Simulation summary

PET-OMAD-S+D3(BJ) (machine-learned potential) predicts that As$_3$PSe$_2$Te$_4$ (space group Cm, no. 8) (remark: doubtful: the cell and its end members may not have kept one structure) has an enthalpy of mixing ΔH$_{mix}$ from the R$\bar{3}$m end members Te$_2$As$_2$Se and Te$_2$P$_2$Se of 6.127 meV/atom.